## CdO7Zn6 (space group No. 12), neutral vacant O site (Va(O)) (site 2 of 4), 42-atom supercell, referenced to the pure elements
SevenNet-0 (machine-learned potential) results
E_form: 3.84 eV

## Al2As3B (space group No. 156), neutral vacant Al site (Va(Al)) (site 1 of 2), 24-atom supercell, referenced to the pure elements
PBEsol results
remark: doubtful
E_form: 2.49 eV

## PdPtSi (space group No. 119), neutral vacant Pt site (Va(Pt)), 24-atom supercell, referenced to the pure elements
PBEsol results
E_form: 2.18 eV

## C5Si4Sn (space group No. 119), neutral Si-on-C antisite (Si(C)) (site 2 of 3), 50-atom supercell, referenced to the pure elements
PET-MAD-S 1.6 (machine-learned potential) results
E_form: 3.73 eV

## Hf2S3Se3Zr (space group No. 156), neutral Hf-on-Zr antisite (Hf(Zr)), 36-atom supercell, referenced to the pure elements
PBE+D3(BJ) results
E_form: -0.04 eV

## Se2W (space group No. 194), neutral Li interstitial (Li(i)), biaxially strained by -4.5% in the (0001) plane, supercell of 24 atoms, selenium-rich
PBE+D3(BJ) results
E_form: 0.15 eV

## Au5CuSn6 (space group No. 12), neutral vacant Sn site (Va(Sn)) (next to 4 Au and 2 Cu), 36-atom supercell, referenced to the pure elements
MACE-MPA-0 (machine-learned potential) results
E_form: 1.15 eV

## NbMo3S8 (space group Pmm2), neutral S vacancy (site 4 of 4), 24-atom cell, from the pure elements
PBE results
remark: doubtful: it includes the strain energy of another functional's geometry
E_form: 2.96 eV